{"compound": "Ta2Ir5Co", "space_group": "No. 38", "system": "-1% biaxial strain parallel to (001)", "method": "r2SCAN", "longest Co–X distance (X = first-shell neighbor) [Å]": 2.815, "relative change in the (001) interplanar spacing [%]": 0.695}
{"compound": "CoNiSi", "space_group": "No. 62", "method": "r2SCAN", "longest Co–X distance (X = first-shell neighbor) [Å]": 2.639}
{"compound": "C16Co3CrNO14", "space_group": "No. 11", "system": "pressure: 6 GPa", "method": "r2SCAN+rVV10", "longest Co–X distance (X = first-shell neighbor) [Å]": 1.867, "relative volume change [%]": -19.76}
{"compound": "Ni4Co2AuIn3", "space_group": "Pm", "system": "+0.75% biaxial strain in the (001) plane", "method": "PBEsol", "longest Co–X distance (X = first-shell neighbor) [Å]": 3.033, "relative change in the (001) interplanar spacing [%]": -1.062}
{"compound": "CoGaGe", "space_group": "Pnma", "system": "-1.5% biaxial strain in the (001) plane", "method": "r2SCAN", "longest Co–X distance (X = first-shell neighbor) [Å]": 2.641, "relative change in the (001) interplanar spacing [%]": 1.436}
{"compound": "Co3PtNi2", "space_group": "No. 10", "system": "+2.25% [010] uniaxial strain", "method": "PBEsol", "longest Co–X distance (X = first-shell neighbor) [Å]": 2.601, "average Poisson strain [%]": -0.598}
{"compound": "FeCo6Pt7", "space_group": "C2/m", "system": "+3% biaxial strain in the (001) plane", "method": "PBEsol", "longest Co–X distance (X = first-shell neighbor) [Å]": 2.711, "relative change in the (001) interplanar spacing [%]": -2.572}
{"compound": "V3Mn2ReCo3Pt3", "space_group": "No. 2", "system": "+0.75% biaxial strain parallel to (100)", "method": "PBEsol", "remark": "doubtful", "longest Co–X distance (X = first-shell neighbor) [Å]": 2.640, "relative change in the (100) interplanar spacing [%]": -0.453}
{"compound": "Ca2Co2N3", "space_group": "No. 12", "system": "pressure: 5 GPa", "method": "PBEsol", "longest Co–X distance (X = first-shell neighbor) [Å]": 1.918, "relative volume change [%]": -3.573}
{"compound": "Zr2CoNiSi2", "space_group": "C2/m", "system": "-1.5% uniaxial strain along [100]", "method": "r2SCAN", "longest Co–X distance (X = first-shell neighbor) [Å]": 2.546, "average Poisson strain [%]": 0.334}
{"compound": "CoNiSi4", "space_group": "No. 59", "method": "r2SCAN", "longest Co–X distance (X = first-shell neighbor) [Å]": 2.306}
{"compound": "FeCo3Ni4", "space_group": "No. 71", "system": "+0.8% biaxial strain parallel to (100)", "method": "r2SCAN", "longest Co–X distance (X = first-shell neighbor) [Å]": 2.536, "relative change in the (100) interplanar spacing [%]": -1.045}